Calculated properties

When a vacancy on the N sublattice in CCsLiN2 (P2/c, No. 13) (in the growth that favours it most) is calculated with r²SCAN with HSE06 band edges, the ΔH_f (E_F = E_VBM + E_g/2) is 0.56 eV. We ran r²SCAN with HSE06 band edges on Ni substituting for Zr in N2O3Zr3 (Cmcm, No. 63) (site 4c at 0 0.19 0.25, in the growth that favours it most) and found that its ΔH_f (E_F = E_VBM + E_g/2) is 4.76 eV. When a vacancy on the Al sublattice in ordered In0.25Al0.75As (P-43m, No. 215) (in the growth that favours it most) is calculated with r²SCAN with HSE06 band edges, the ΔH_f (E_F = E_VBM + E_g/2) is 2.56 eV. We ran r²SCAN with HSE06 band edges on F on O's site in Mg3TeO6 (R-3) (site 18f at 0.03 0.2 0.4, in the growth that favours it most) (remark: further charges may be stable) and found that its ΔH_f (E_F = E_VBM + E_g/2) is 0.61 eV. We ran r²SCAN with HSE06 band edges on Li substituting for Mg in ordered Mg0.75Zn0.25O (P4/mmm, No. 123) (site 2h at 0.5 0.5 0.25, in the growth that favours it most) (remark: further charges may be stable) and found that its ΔH_f (E_F = E_VBM + E_g/2) is -0.58 eV. When N substituting for O in BiCr4O14Rb (P21/c, No. 14) (site 4e at 0.31 0.1 0.8, in equilibrium with the phases into which the crystal would decompose) is calculated with r²SCAN with HSE06 band edges (remark: further charges may be stable), the ΔH_f (E_F = E_VBM + E_g/2) is 4.85 eV. When Co substituting for Zn in Cu2S4SiZn (Pc, No. 7) (in the growth that favours it most) is calculated with r²SCAN with HSE06 band edges (remark: Its formation energy is below zero at every Fermi level, so either the crystal takes up this defect in bulk, or a competing phase that would limit it isn't listed), the ΔH_f (E_F = E_VBM + E_g/2) is -0.13 eV. When Ba substituting for Sr in N2O6Sr (Pa-3, No. 205) (in equilibrium with the phases into which the crystal would decompose) is calculated with r²SCAN with HSE06 band edges, the ΔH_f (E_F = E_VBM + E_g/2) is 0.23 eV.